Simulation summary

monoclinic Cr1 P1 S3 Te1 (C2/m, monoclinic) | r2SCAN+rVV10 shifted to the HSE06 gap | index of refraction along c at a wavelength of 589 nm: 2.76 | 589 nm refractive index along an indicatrix axis inclined at 3° to b: 3.42 | refractive index at 589 nm nearly parallel to a*: 3.74
orthorhombic Al1 Ga1 Y1 (Pnma, orthorhombic) | r²SCAN | shear modulus: 55.9 GPa | Young's modulus: 137 GPa | negative ratio of transverse to axial strain: 0.22 | density: 5.02 g/cc | K: 81.8 GPa | Ranganathan–Ostoja-Starzewski anisotropy index: 0.41